formula	symmetry	case	theory	result
orthorhombic ZnCd3Se4	Amm2, #38	+1.2% shear deformation between [010] and [100]	HSE06	mean NN distance 2.567 Å; shortest center-to-vertex distance in the Se coordination polyhedron 2.497 Å; maximum first-shell bond length around selenium 2.675 Å
rhombohedral Au2V3Zr3	R32, #155	-	r2SCAN	mean NN distance 2.663 Å; lattice constant a 7.247 Å; unit cell dimension c 9.279 Å; average distance between V and its 14 nearest neighbours 3.011 Å; average distance between Zr and its 14 nearest neighbours 3.044 Å
triclinic Tc2As3P5	P1, #1	same cell size and shape as Mn2As3P5	r2SCAN	mean NN distance 2.243 Å; average distance from the Tc site to its 6 nearest neighbors 2.357 Å
tetragonal NbGe2	I4/mmm, #139	same cell size and shape as WGe2	r2SCAN	mean NN distance 2.703 Å; average distance from the Nb site to its 10 nearest neighbors 2.716 Å
hexagonal Sn3SrO4	P-62c, #190	same cell size and shape as BaSn3O4	HSE06	mean NN distance 2.173 Å; average distance from the Sr site to its 8 nearest neighbors 2.872 Å
cubic CdNi4Yb	F-43m, #216	-3% (111) biaxial strain, out-of-plane dimension fixed	r2SCAN	mean NN distance 2.515 Å; shortest center-to-vertex distance in the Yb coordination polyhedron 2.792 Å; maximum first-shell bond length around ytterbium 2.977 Å
hexagonal HfZrN2	P-6m2, #187	same cell size and shape as ZrMoN2	PBEsol	mean NN distance 2.206 Å; average distance from the Hf site to its 6 nearest neighbors 2.198 Å
AuNiO2	P63/mmc	on the lattice of AuRhO2	r2SCAN	mean NN distance 2.050 Å; average distance from the Ni site to its 6 nearest neighbors 2.044 Å
monoclinic Zn2Sb2O7	C2/c, #15	same cell size and shape as Zn2V2O7	r2SCAN	mean NN distance 1.876 Å; average distance from the Sb site to its 4 nearest neighbors 1.879 Å
hexagonal Sn2CGe	P63mc, #186	-3.6% (10-10) biaxial strain, out-of-plane dimension fixed	r2SCAN	mean NN distance 2.275 Å; shortest center-to-vertex distance in the Ge coordination polyhedron 2.479 Å; maximum first-shell bond length around germanium 2.539 Å
cubic Zr3GeO8	P-43m, #215	same cell size and shape as Zr3SnO8	r2SCAN	mean NN distance 1.979 Å; average distance from the Ge site to its 4 nearest neighbors 1.794 Å
tetragonal SnCdAs2	P-4m2, #115	+2.4% (001) biaxial strain, out-of-plane dimension fixed	r2SCAN	mean NN distance 2.680 Å; shortest center-to-vertex distance in the Sn coordination polyhedron 2.689 Å; maximum first-shell bond length around tin 2.689 Å
Hg5SSe4	I-4	on the lattice of Cd5SSe4	r2SCAN	mean NN distance 2.599 Å; average distance from the Hg site to its 4 nearest neighbors 2.634 Å
chalcopyrite CdGeAs2	-	uniaxial [110] strain of +3%, laterally clamped	r2SCAN	mean NN distance 2.510 Å; shortest center-to-vertex distance in the As coordination polyhedron 2.459 Å; maximum first-shell bond length around arsenic 2.695 Å
InPO4	Cmcm	on the lattice of BiPO4	r2SCAN	mean NN distance 1.671 Å; average distance from the In site to its 8 nearest neighbors 2.466 Å
WC-type MoP	-	+0.75% shear deformation between [11-20] and [1-100]	r2SCAN	mean NN distance 2.451 Å; shortest center-to-vertex distance in the Mo coordination polyhedron 2.451 Å; maximum first-shell bond length around molybdenum 2.455 Å
cubic Cd3Nb	Pm-3m, #221	same cell size and shape as NbIr3	r2SCAN	mean NN distance 2.757 Å; average distance from the Cd site to its 12 nearest neighbors 2.757 Å
CaBe2PAs	I4mm	on the lattice of SrBe2PAs	HSE06	mean NN distance 2.455 Å; average distance from the Ca site to its 20 nearest neighbors 3.497 Å
Pd2Ag2Al	I4/mmm	+3% shear strain between [100] and [001]	r2SCAN	mean NN distance 2.672 Å; shortest center-to-vertex distance in the Pd coordination polyhedron 2.555 Å; maximum first-shell bond length around palladium 3.080 Å
hexagonal Al2In3Zr3	P-62m, #189	same cell size and shape as Ti3In3Al2	r2SCAN	mean NN distance 2.802 Å; average distance from the Zr site to its 12 nearest neighbors 2.955 Å
tetragonal InTi3	I4/mmm, #139	uniaxial [001] strain of +2%, laterally clamped	r2SCAN	mean NN distance 2.865 Å; shortest center-to-vertex distance in the Ti coordination polyhedron 2.865 Å; maximum first-shell bond length around titanium 3.018 Å
tetragonal AuScBa2O4	P4/mmm, #123	same cell size and shape as Ba2ScAgO4	r2SCAN	mean NN distance 2.222 Å; average distance from the Au site to its 2 nearest neighbors 2.005 Å
tetragonal Ga3RhLa	I4mm, #107	same cell size and shape as LaRhSi3	r2SCAN	mean NN distance 2.551 Å; average Ga-site bond length (first coordination sphere) 2.508 Å
orthorhombic Al3GaIn2As6	C222, #21	same cell size and shape as In2GaAl3Sb6	r2SCAN	mean NN distance 2.698 Å; average distance from the As site to its 4 nearest neighbors 2.726 Å